Computed values

Formula; Space group; Case; Theory; Result
ordered Hg₀.₅Zn₀.₅S; R3m; in the CdZnS₂ lattice; DFT-PBEsol; "average nearest-neighbour interatomic distance 2.366 Å; average distance from the Hg site to its 4 nearest neighbors 2.505 Å"
half-Heusler ZrCoSb; F4̄3m; in the ZrCoBi lattice; DFT-PBEsol; "average nearest-neighbour interatomic distance 2.659 Å; average distance from the Sb site to its 4 nearest neighbors 2.659 Å"
hexagonal La2O3; P-3m1; +2.4% biaxial strain in the (0001) plane, other dimensions held; DFT-PBEsol; "average nearest-neighbour interatomic distance 2.466 Å; minimum distance from O to its nearest neighbors 2.395 Å; maximum distance from O to its first-shell neighbors 2.750 Å"
ZrPtGe; F-43m; +2% biaxial strain in the (111) plane, other dimensions held; DFT-PBEsol; "average nearest-neighbour interatomic distance 2.663 Å; minimum distance from Ge to its nearest neighbors 2.658 Å; maximum distance from Ge to its first-shell neighbors 2.699 Å"
epsilon-TaN; P6̄2m; sheared by +3% between the [112̄0] and [11̄00] axes; DFT-PBEsol; "average nearest-neighbour interatomic distance 2.072 Å; minimum distance from Ta to its nearest neighbors 2.026 Å; maximum distance from Ta to its first-shell neighbors 2.162 Å"
fcc Li; -; +3.6% biaxial strain parallel to (110), zero out-of-plane strain; DFT-PBEsol; "average nearest-neighbour interatomic distance 3.059 Å; minimum distance from Li to its nearest neighbors 3.059 Å; maximum distance from Li to its first-shell neighbors 3.169 Å"
B₂NP; Amm2; ε = -4.5% along [100], all other strain components zero; PBE+D3(BJ); "average nearest-neighbour interatomic distance 1.534 Å; minimum distance from P to its nearest neighbors 1.813 Å; maximum distance from P to its first-shell neighbors 2.000 Å"
V₃Ge; Pm3̄n; in the V₃Sn lattice; DFT-PBEsol; "average nearest-neighbour interatomic distance 2.522 Å; average distance from the Ge site to its 12 nearest neighbors 2.739 Å"
CoGa; Pm3̄m; in the RuGa lattice; DFT-PBEsol; "average nearest-neighbour interatomic distance 2.590 Å; average distance from the Co site to its 8 nearest neighbors 2.590 Å"
gamma-TiCu; P4/nmm; +3% biaxial strain parallel to (001), zero out-of-plane strain; DFT-PBEsol; "average nearest-neighbour interatomic distance 2.621 Å; minimum distance from Ti to its nearest neighbors 2.654 Å; maximum distance from Ti to its first-shell neighbors 3.170 Å"
rock-salt ZrC; -; sheared by +2.25% between the [110] and [001] axes; DFT-PBEsol; "average nearest-neighbour interatomic distance 2.334 Å; minimum distance from Zr to its nearest neighbors 2.334 Å; maximum distance from Zr to its first-shell neighbors 2.335 Å"
face-centered cubic Pt; -; +3% biaxial strain parallel to (001), zero out-of-plane strain; DFT-PBEsol; "average nearest-neighbour interatomic distance 2.812 Å; minimum distance from Pt to its nearest neighbors 2.812 Å; maximum distance from Pt to its first-shell neighbors 2.854 Å"
VTa2C3; P-3m1; on the lattice of ZrTa2C3; DFT (r2SCAN); "average nearest-neighbour interatomic distance 2.259 Å; average distance from the V site to its 6 nearest neighbors 2.242 Å"
PdS; P6₃/mmc; in the NiS lattice; DFT-PBEsol; "average nearest-neighbour interatomic distance 2.340 Å; average distance from the Pd site to its 8 nearest neighbors 2.389 Å"
LaCu₂; P6/mmm; in the LaGa₂ lattice; DFT-PBEsol; "average nearest-neighbour interatomic distance 2.744 Å; average distance from the Cu site to its 3 nearest neighbors 2.467 Å"
CsCl-type IrGa; Pm-3m; on the lattice of IrAl; DFT-PBEsol; "average nearest-neighbour interatomic distance 2.588 Å; average distance from the Ga site to its 8 nearest neighbors 2.588 Å"
tetragonal SiS2; I-42d; on the lattice of GeS2; DFT-PBEsol; "average nearest-neighbour interatomic distance 2.153 Å; average distance from the Si site to its 4 nearest neighbors 2.153 Å"
Zn2SSe; P3m1; +1.6% biaxial strain in the (0001) plane, other dimensions held; DFT-PBEsol; "average nearest-neighbour interatomic distance 2.371 Å; minimum distance from Se to its nearest neighbors 2.434 Å; maximum distance from Se to its first-shell neighbors 2.462 Å"
Nb; Im-3m; +1.5% biaxial strain in the (001) plane, other dimensions held; DFT-PBEsol; "average nearest-neighbour interatomic distance 2.864 Å; minimum distance from Nb to its nearest neighbors 2.864 Å; maximum distance from Nb to its first-shell neighbors 2.864 Å"
rhombohedral KNbO₃; R3m; -2.25% biaxial strain parallel to (0001), zero out-of-plane strain; DFT-PBEsol; "average nearest-neighbour interatomic distance 2.074 Å; minimum distance from O to its nearest neighbors 1.906 Å; maximum distance from O to its first-shell neighbors 2.044 Å"
ZnTe; F4̄3m; ε = +3% along [111], all other strain components zero; DFT-PBEsol; "average nearest-neighbour interatomic distance 2.646 Å; minimum distance from Te to its nearest neighbors 2.646 Å; maximum distance from Te to its first-shell neighbors 2.673 Å"
L12 YPt₃; -; +2% biaxial strain parallel to (001), zero out-of-plane strain; DFT-PBEsol; "average nearest-neighbour interatomic distance 2.901 Å; minimum distance from Pt to its nearest neighbors 2.901 Å; maximum distance from Pt to its first-shell neighbors 2.930 Å"
ordered Ta₀.₂₅Nb₀.₇₅; P4/mmm; in the TaMo₃ lattice; DFT-PBEsol; "average nearest-neighbour interatomic distance 2.736 Å; average Nb-site bond length (first coordination sphere) 2.879 Å"
B1 MgO; -; +2.4% biaxial strain parallel to (001), zero out-of-plane strain; DFT-PBEsol; "average nearest-neighbour interatomic distance 2.108 Å; minimum distance from Mg to its nearest neighbors 2.108 Å; maximum distance from Mg to its first-shell neighbors 2.159 Å"